Computed values

When C$_{20}$H$_{14}$BN (P2$_{1}$, No. 4) is calculated with r2SCAN+rVV10, the field gradient Vzz (B) is 3.03 ×10²¹ V/m², the field gradient's asymmetry (B) is 0.59, the quadrupole coupling size (B) is 2.98 MHz, the highest NQR line (B) is 1.57 MHz, the field gradient Vzz (N) is 4.36 ×10²¹ V/m² and the field gradient's asymmetry (N) is 0.34.
We ran DFT (r2SCAN) on AuCuO$_{2}$ (C2/m, No. 12) and found that its field gradient Vzz (Cu) is -13.9 ×10²¹ V/m², its field gradient's asymmetry (Cu) is 0.12, its quadrupole coupling size (Cu) is 74.1 MHz, its highest NQR line (Cu) is 37.1 MHz, its field gradient Vzz (O) is -9.03 ×10²¹ V/m² and its field gradient's asymmetry (O) is 0.59.
We ran r2SCAN+rVV10 on Bi$_{3}$Pt$_{4}$Ba$_{2}$Sb (P$\bar{4}$m2, No. 115) and found that its field gradient Vzz (Ba) is -0.79 ×10²¹ V/m², its field gradient's asymmetry (Ba) is 0.71, its quadrupole coupling size (Ba) is 4.49 MHz, its highest NQR line (Ba) is 2.43 MHz, its field gradient Vzz (Sb) is -13.0 ×10²¹ V/m² and its field gradient's asymmetry (Sb) is 0.00.
We ran DFT (r2SCAN) on CaY3Mn4Si4 (P4mm) and found that its field gradient Vzz (Ca) is 0.24 ×10²¹ V/m², its field gradient's asymmetry (Ca) is 0.00, its quadrupole coupling size (Ca) is 0.232 MHz and its highest NQR line (Ca) is 0.050 MHz.